[HSE06 hybrid DFT] tetragonal GeHfTa (P4/nmm, No. 129): DOS within ~0.2 eV of EF = 0.295 states/eV per atom
[GAM] AgZn4 (I4/mmm), (101) surface, 8.2 Å film: DOS within ~0.2 eV of EF = 0.360 states/eV per atom
[rev-vdW-DF2] tetragonal Hf2IrSi2 (P4/mbm, No. 127): DOS within ~0.2 eV of EF = 0.408 states/eV per atom
[DFT (PBEsol)] tetragonal As2Co4Hf (P4_2/mnm, No. 136), (100) slab, 3.5 Å film: DOS within ~0.2 eV of EF = 1.316 states/eV per atom, spin polarization around the Fermi energy = -44.98 %, maximum site-projected spin moment = 1.617 μB